With r²SCAN+rVV10, we obtain for Nb2MoCrN4 [C2/m] a DOS near E_F (about ±0.4 eV) of 0.190 states/eV per atom and a max. atomic spin moment m_s of 2.386 μB.